compound & symmetry & system & method & remark & result \\
\hline
CaPbSn2O6 & P4/mmm & - & MACE-MPA-0 (machine-learned potential) & without LO-TO splitting & highest zone-center phonon 752 cm-1 \\
AgMgBO₃ & P6₃/mmc & - & r2SCAN+rVV10 & - & lowest optical phonon at the zone centre (negative if imaginary) -201.3 cm⁻¹ \\
Sc₂Ni₂SnSe & R3m & at the lattice parameters of Sc₂Ni₂SnTe & PBEsol & doubtful & density of states within about 0.2 eV of the Fermi level 0.124 states/eV per atom \\
Ge₄SnSiN₈ & R3m & (0001) biaxial strain, ε = +0.5% & PBEsol & - & computed band gap 1.48 eV \\
WMoSe₄ & P3̄m1 & - & MACE-MPA-0+D3(BJ) (machine-learned potential) & - & volume 20.5 Å³/atom \\
fluorite-type LuH2 & Fm-3m & -3% biaxial strain in the (001) plane, other dimensions held & r²SCAN & - & mean distance to the nearest neighbour 2.124 Å; shortest distance from H to its first shell of neighbours 2.124 Å; longest distance from H to its first shell of neighbours 2.124 Å \\
Co3NiSi4 & R3 & -3% biaxial strain in the (0001) plane & PET-OMat-S (machine-learned potential) & - & energy relative to the unstrained cell 26.64 meV/atom; mean in-plane stress, positive in tension -13.19 GPa \\
Sc₃Al₂N₅ & R3̄m & - & SCAN & - & electron effective mass 0.36 m_e \\